First-principles data

formula; symmetry; case; method; result
MoNb; Cmmm; -; r²SCAN; "ρ_calc 9.41 g/cm³; energy relative to competing phases 49 meV per atom; E_coh 6.11 eV per atom; density of states at the Fermi level 0.59 per eV per atom"
TcSc3; P6_3/mmc; -; r2SCAN+rVV10; "width of the energy window where the principal components of Re ε differ in sign 0.00 eV; C* 2; CIELAB lightness 82; a* value 1; b* 0.0; minimum ħω_p over polarizations 3.14 eV"
Sc2SrO4; Cmcm; temperature: 300; HSE; κL,c (300 K, BTE, HSE06) 7.50 W/(m·K)
GaIr2NaAs; P4/nmm; -; Meep, on r2SCAN; "image contrast of the mask's dense lines 97.7 %; mask-induced best-focus difference between two pitches 6.7 nm"
AlRe4Ti5; P4/m; spin-orbit: if heavy; the bands' velocities (r2SCAN, with PBEsol's spin-orbit correction); Drude plasma frequency calculated with r2SCAN 3.30 eV
Ni7O8; Fm-3m; -; r2SCAN+U; "ρ_calc 6.27 g/cm³; energy relative to competing phases -15 meV per atom"
Al3Mg2KSi2O10F2; C2; -; r²SCAN; "ρ_calc 2.90 g/cm³; energy relative to competing phases 14 meV per atom; E_coh 5.95 eV per atom"
In5Sb3S3; Pmm2; -; r2SCAN+rVV10; bulk modulus K 28 GPa